Calculated properties

BaAgSiGe₂ (I4mm) | r²SCAN | basal-plane resistivity due to electron-phonon scattering at 300 K 14.37 μΩ-cm | phonon resistivity ρph parallel to c at T = 300 K 96.08 μΩ-cm | total EPC strength λ 0.402 | electron mean free path at 300 K 10.21 nm
Sc6In3P2N (C2/m) | LDA | density of states within about 0.4 eV of the Fermi energy 0.540 states/eV per atom
Sn₃S₅Se (P31m) | rVV10 | lowest zone-center optical phonon frequency (negative if imaginary) 60.81 cm^-1
B3N2P (R32) | TASK | effective mass of electrons 1.01 m0
A-type Y2O3 (P-3m1), +1.5% uniaxial strain along [1-100] | BEEF-vdW | strain energy Es 0.496 meV atom⁻¹ | stress along the uniaxial loading direction (positive for tension) 0.759 GPa
NbWS4 (P2/m) | r2SCAN+rVV10 | density of states within about 0.4 eV of the Fermi energy 0.456 states/eV per atom
ZnWSe₄ (C2/c) | rVV10 | V/N 25.9 Å^3/atom
Ag₂In₂SSe₃ (C2) | PET-OMAD-S (machine-learned potential) | isotropic shear modulus μ (Hill approximation) 13.69 GPa | Hill-averaged Young's modulus 37.59 GPa | Hill-averaged Poisson ratio 0.373 | isotropic aggregate VP 3.468 km s⁻¹ | transverse sound velocity vt of the polycrystalline aggregate 1.560 km s⁻¹ | Debye temperature from elastic constants 176.0 K
Ca₃Zn₂Ga (P4/mmm), under biaxial strain of +0.5% in the (100) plane | LDA | density of states within about 0.2 eV of the Fermi energy 0.550 states/eV per atom
CdSn3O4 (Amm2) | LDA (remark: doubtful: it includes the strain energy of another functional's geometry) | E_form -1.42 eV/atom
SrAu₂Zn (R3̄m) | WC | density of states within about 0.2 eV of the Fermi energy 0.382 states/eV per atom | average Fermi velocity 8.268 10⁵ m/s
CdZn₂S₃ (Cmc2₁) | r²SCAN (remark: without LO-TO splitting) | highest phonon wavenumber at q = 0 (without LO–TO splitting) 332 cm^-1